DFT results

Within r2SCAN, Mg3Rh2PtZn3 (P-62m) is found to have an interband part of Im ε(ω) at a photon energy of 3 eV of 12 and an interband part of Im ε(ω) at a photon energy of 5 eV of 7.0.

Within r2SCAN, CaCuAlGe2 (I-4m2, No. 119) is found to have an interband part of Im ε(ω) at a photon energy of 0.5 eV of 23, an interband part of Im ε(ω) at a photon energy of 0.75 eV of 14, an interband part of Im ε(ω) at a photon energy of 1 eV of 16, an interband part of Im ε(ω) at a photon energy of 1.25 eV of 13, an interband part of Im ε(ω) at a photon energy of 1.5 eV of 14 and an interband part of Im ε(ω) at a photon energy of 2 eV of 21.

Within r2SCAN, Au3GaSn2 (I4/mmm, No. 139) is found to have an interband part of Im ε(ω) at a photon energy of 0.5 eV of 79, an interband part of Im ε(ω) at a photon energy of 0.75 eV of 29, an interband part of Im ε(ω) at a photon energy of 1 eV of 26, an interband part of Im ε(ω) at a photon energy of 1.25 eV of 23, an interband part of Im ε(ω) at a photon energy of 1.5 eV of 23 and an interband part of Im ε(ω) at a photon energy of 2 eV of 21.

Within r2SCAN+rVV10, SrPtBi (Pnma, No. 62) is found to have an interband part of Im ε(ω) at a photon energy of 0.5 eV of 19, an interband part of Im ε(ω) at a photon energy of 0.75 eV of 18, an interband part of Im ε(ω) at a photon energy of 1 eV of 16, an interband part of Im ε(ω) at a photon energy of 1.25 eV of 15, an interband part of Im ε(ω) at a photon energy of 1.5 eV of 17 and an interband part of Im ε(ω) at a photon energy of 2 eV of 12.

Rh3In2Sb (Cmcm, No. 63) was studied in r2SCAN, where its interband part of Im ε(ω) at a photon energy of 0.5 eV equals 76, its interband part of Im ε(ω) at a photon energy of 0.75 eV equals 41, its interband part of Im ε(ω) at a photon energy of 1 eV equals 31, its interband part of Im ε(ω) at a photon energy of 1.25 eV equals 26, its interband part of Im ε(ω) at a photon energy of 1.5 eV equals 23 and its interband part of Im ε(ω) at a photon energy of 2 eV equals 16.

Within r2SCAN+rVV10, Bi3Te2Se (P-3m1, No. 164) is found to have an interband part of Im ε(ω) at a photon energy of 3 eV of 26 and an interband part of Im ε(ω) at a photon energy of 5 eV of 2.5.

NiRh3Ga2 (P4/mmm, No. 123) was studied in r2SCAN, where its interband part of Im ε(ω) at a photon energy of 0.5 eV equals 29, its interband part of Im ε(ω) at a photon energy of 0.75 eV equals 25, its interband part of Im ε(ω) at a photon energy of 1 eV equals 29, its interband part of Im ε(ω) at a photon energy of 1.25 eV equals 25, its interband part of Im ε(ω) at a photon energy of 1.5 eV equals 28 and its interband part of Im ε(ω) at a photon energy of 2 eV equals 30.

Within r2SCAN, Mg3Ga3Al (C2/m) is found to have an interband part of Im ε(ω) at a photon energy of 0.5 eV of 78, an interband part of Im ε(ω) at a photon energy of 0.75 eV of 57, an interband part of Im ε(ω) at a photon energy of 1 eV of 37, an interband part of Im ε(ω) at a photon energy of 1.25 eV of 33, an interband part of Im ε(ω) at a photon energy of 1.5 eV of 36 and an interband part of Im ε(ω) at a photon energy of 2 eV of 38.